DFT results

Zr2AuGe2 (P4/mbm), Sc_Zr defect, sublattice concentration 1/12 by OFR2 (remark: doubtful: it includes the strain energy of another functional's geometry) → substitution energy E_sub -0.43 eV
tilasite (CaMgAsO4F), Sb_As defect, sublattice concentration 1/4 by r²SCAN → substitution energy E_sub 1.23 eV
AuBiOS (Cmme), Sn_Bi defect, sublattice concentration 1/8 by r2SCAN+SOC (remark: doubtful: it includes the strain energy of another functional's geometry) → substitution energy E_sub -0.22 eV
WMoSe2Te2 (Pmm2), Sb substituting for Te (next to 3 W), 1 in 8 by LDA (remark: doubtful: it includes the strain energy of another functional's geometry) → substitution energy E_sub 1.26 eV
W3MoS3Te5 (P1), P_S defect (site 3 of 3), sublattice concentration 1/6 by PET-OMat-S (machine-learned potential) (remark: doubtful: it includes the strain energy of another functional's geometry) → substitution energy E_sub 1.17 eV
niobium(IV) selenide (P6_3/mmc), Br_Se defect (site 2 of 2), sublattice concentration 1/32 by rVV10 (remark: doubtful: the cells may differ in a second way, such as a distortion that only some of them made, so their differences needn't come from the stated change) → substitution energy E_sub -0.73 eV
SrCaSn2O6 (Pmn2_1), Cl_O defect (site 4 of 4), sublattice concentration 1/24 by r²SCAN → substitution energy E_sub 4.19 eV
SrAuAg2 (R3m), Mg_Ag defect (10-fold site), sublattice concentration 1/16 by PET-OMat-S (machine-learned potential) → substitution energy E_sub -0.08 eV
WRh3 (P63/mmc), Fe substituting for W, 1 in 6 by HSE (remark: doubtful) → substitution energy E_sub 0.14 eV
TaWS4 (R3m), Bi_S defect (site 4 of 4), sublattice concentration 1/16 by r2SCAN+D3(BJ) → substitution energy E_sub 2.58 eV
Ru (Fm-3m), Ni substituting for Ru, 1 in 27 by PET-OMat-S (machine-learned potential) → substitution energy E_sub 0.16 eV
Sr2AuGe3 (Fmmm), Ag_Au defect, sublattice concentration 1/4 by GGA-PBEsol → substitution energy E_sub 0.67 eV
Nb6VAl (Pm-3), Hf substituting for V, 1 in 4 by GGA-PBEsol → substitution energy E_sub 0.16 eV
BaSrPd2P2 (P-3m1), As substituting for P, 1 in 8 by MACE-MPA-0 (machine-learned potential) → substitution energy E_sub 0.05 eV
In4As3Sb (Pmm2), S_As defect (site 2 of 2), sublattice concentration 1/12 by GGA-PBEsol (remark: doubtful) → substitution energy E_sub -0.43 eV
HfZrNbN3 (P-6m2), Sn_Hf defect, sublattice concentration 1/8 by MACE-MPA-0 (machine-learned potential) → substitution energy E_sub 6.41 eV